First-principles data

BaMgAl2Si (Imm2) was studied in DFT-r2SCAN, where its lattice constant a equals 4.592 Å, its lattice constant b equals 4.632 Å and its lattice constant c equals 11.13 Å.
Tin replacing indium (site 1 of 4) in In4Al3As6Sb (Cm, #8) (site fraction 1/12) was studied in DFT-PBEsol (remark: doubtful), where its substitution energy equals 0.90 eV.
Within DFT-HSE06, the (010) surface of Ba3Ag4Sn2 (C2/m) (9.6 Å film) (remark: doubtful: it includes the strain energy of another functional's geometry) is found to have a surface energy of 0.59 J/m2.
Gold replacing iridium (14-fold site) in Zr3Ir4 (R-3, #148) (site fraction 1/16) was studied in DFT-HSE06 (remark: doubtful: it includes the strain energy of another functional's geometry), where its substitution energy equals 0.12 eV.
Na5Li3 (Im-3m, #229) was studied in DFT-r2SCAN, where its volume equals 31.6 Å³/atom.
Within SCAN+rVV10, V2Mo2Al3 (R-3m, #166) is found to have a density of states within about 0.2 eV of the Fermi level of 0.765 states/eV per atom.
A film with its surfaces parallel to the (100) planes of YRh2B2C (thickness of about 8 Å, with substitution of the outermost Rh by Cu) was studied in DFT-PBEsol, where its work function equals 4.15 eV.
Within DFT-PBEsol, a neutral hafnium monovacancy (site 2 of 4) in a sheet of Hf4S7Se (36-atom supercell) is found to have a work function of 6.37 eV.
Pd4Te (010) (Fdd2, #43) (6.6 Å thick film) was studied in vdW-DF-cx, where its work function equals 4.46 eV.
Within DFT-r2SCAN, aluminum replacing tin (site 2 of 2) in SrCa3Sn4O12 (Pm, #6) (site fraction 1/8) is found to have a lattice constant a of 5.544 Å, a lattice constant b of 7.900 Å, a lattice constant c of 5.653 Å, a mean distance from the doped site to its 6 nearest neighbours of 1.945 Å and a change in volume per atom of -1.851 %.
CdHg3ZnTe5 (Imm2) was studied in DFT-r2SCAN (remark: doubtful: the gap is so narrow that the bands may be crossed or inverted), where its theoretical band gap equals 0.13 eV.
Within HISS, a sheet of PbGe2Br6 (C2/m) (2 layers) is found to have a theoretical smallest direct gap of 3.641 eV and a hole mass (harmonic mean over directions) of 2.141 m_e.